Computed values

Rh₃Mn₂Si (Cmmm)
functional: HSE
density of states within about 0.4 eV of the Fermi energy: 0.152 states/eV per atom
spin polarisation in the vicinity of the Fermi level: 14.00 %
largest local spin magnetic moment μ_spin: 4.239 Bohr magnetons

AlFeSr₂O₆ (P4/mmm), Ge-for-Al substitution (Ge_Al), 1 in 4
functional: r2SCAN+rVV10
substitution energy E_sub: 2.1 eV

Ti3Te5 (P-1), neutral Te vacancy (site 3 of 5), 32-atom cell
functional: r²SCAN
density of states within about 0.4 eV of the Fermi energy: 0.775 states/eV per atom

ThSe2Cl2 (C2/m), S substituting for Cl, 1 in 12
functional: HISS
calculated widest gap in the density of states around E_F: 1.628 eV
net spin magnetic moment per cell: 1 Bohr magnetons
largest local spin magnetic moment μ_spin: 0.102 Bohr magnetons

zinc metatitanate (ZnTiO₃) (Cmc2₁)
functional: DFT-LDA
remark: doubtful: it includes the strain energy of another functional's geometry
ΔH_f: -2.7 eV per atom
experimental value: ZnTiO3 (R-3): formation enthalpy = -309.1 kcal/mol, or -2.681 eV/atom (298 K)

AlCuSeTe (I2₁2₁2₁), Sb-for-Se substitution (Sb_Se), 1 in 8
functional: SevenNet-0 (machine-learned potential)
substitution energy E_sub: 1.4 eV

NiRh₂Ta (P4/mmm), neutral Rh-on-Ni antisite defect (Rh_Ni), 32-atom cell, from the pure elements
functional: optPBE-vdW
remark: doubtful: it includes the strain energy of another functional's geometry
ΔE_f: -0.1 eV

GaRuCrV (F4̄3m), (1 1 0) facet, 8.4 Å film
functional: WC
remark: doubtful
magnetic moment per atom: 0.6 Bohr magnetons per atom

Sr2P2O7 (C2/m)
functional: r2SCAN+D3(BJ)-ATM
remark: doubtful
m_h* (harmonic average over directions): 2.726 mₑ

Hg₆S₅Te (C2), Cl-for-S substitution (Cl_S) (site 3 of 3), 1 in 15
functional: r2SCAN+D3(BJ)
remark: doubtful
substitution energy E_sub: 0.4 eV

Ta4CoNiAl6 (P2/m)
functional: MACE-MPA-0 (machine-learned potential)
cell volume per atom: 15 Å³/atom

ilmenite cadmium metastannate, Ag-for-Sn substitution (Ag_Sn), 25% Ag
functional: GGA-PBEsol
net spin magnetic moment per cell: 1 Bohr magnetons
largest local spin magnetic moment μ_spin: 0.284 Bohr magnetons

NiMnF₆ (R3̄), (112̄0) facet, 9.9 Å film
functional: HISS
largest local spin magnetic moment μ_spin: 2.772 Bohr magnetons

Zn₃SiGe₂C₃S₃ (P31m)
functional: HSE
remark: doubtful: it includes the strain energy of another functional's geometry
ΔE_mix vs. P3m1 ZnGeCS and P3m1 ZnSiCS: -4.635 meV/atom

L11 CuPt (R3̄m), Au-for-Pt substitution (Au_Pt), 1 in 16
functional: MACE-MPA-0 (machine-learned potential)
substitution energy E_sub: 0.5 eV

ordered Ag₂HgSi₀.₅Ge₀.₅S₄ (Pm)
functional: r2SCAN+rVV10
lowest photon energy hν with α ≥ 10 μm⁻¹: 2.384 eV
optical reflectivity at a wavelength of 589 nm: 24.52 %
real refractive index (589 nm): 2.932
k (589 nm): 0.278
real refractive index (193 nm): 2.151
k (193 nm): 1.482

Hf3TaMn2Au18 (I4mm)
functional: PET-OMat-S (machine-learned potential)
cell volume per atom: 18 Å³/atom

CsRbC2 (Pnma), neutral C vacancy, 32-atom cell
functional: HSE
calculated widest gap in the density of states around E_F: 1.554 eV
calculated energy of the lowest unoccupied state relative to the highest occupied state: 1.554 eV
net spin magnetic moment per cell: 2 Bohr magnetons
largest local spin magnetic moment μ_spin: 1.554 Bohr magnetons

MgBaAsF (P4/nmm)
functional: HSE
calculated widest gap in the density of states around E_F: 2.226 eV
calculated energy of the lowest unoccupied state relative to the highest occupied state: 2.226 eV

RuNi₅Co₂Ge₂Si₆ (P1)
functional: GGA-PBEsol
density of states within about 0.4 eV of the Fermi energy: 0.367 states/eV per atom
ΔE_mix vs. R3 CoNi₃GeSi₃ and R3 CoRu₃GeSi₃: -22.51 meV/atom

rubidium superoxide (RbO₂) (C2/c), (0 1 0) facet, 9.0 Å film
functional: GGA-PBEsol
density of states within about 0.2 eV of the Fermi energy: 1.636 states/eV per atom

Au₃NiKC₆N₆ (P312), neutral interstitial H atom (Hᵢ), 34-atom cell
functional: PBEsol+DMFT
largest long-lived d-shell local moment in the paramagnetic state: 1.813 Bohr magnetons
max. instantaneous d moment: 1.896 Bohr magnetons

GaZnSc₂ (Fm3̄m), (1 1 0) facet, 11.7 Å film
functional: WC
density of states within about 0.2 eV of the Fermi energy: 0.992 states/eV per atom

CdNaRbO₂, (001) slab, about 7 Å thick (on the ordered crystal's own axes), with Tl for the outermost Rb
functional: HISS
calculated smallest direct gap: 3.244 eV